compound, method, remark, Allen-Feldman thermal conductivity at 300 K [W m⁻¹ K⁻¹], thermal diffusivity α at 300 K [mm²/s]
amorphous Ge24As12Te64, r2SCAN+rVV10, a learned potential made the glass; this method failed its lab check; its conductivities tend to be low, 0.134, 0.111
a-Se0.7Te0.25As0.05, r2SCAN+rVV10, a learned potential made the glass; this method failed its lab check; its conductivities tend to be low, 0.127, 0.103
amorphous silicon barium oxynitride (Si0.87Ba0.13O0.66N0.807), r2SCAN+rVV10, a learned potential made the glass; this method failed its lab check; its conductivities tend to be low, 0.896, 0.482
a-Hf0.52Si0.26La0.22Ox, r2SCAN+rVV10, a learned potential made the glass; this method failed its lab check; its conductivities tend to be low, 0.677, 0.299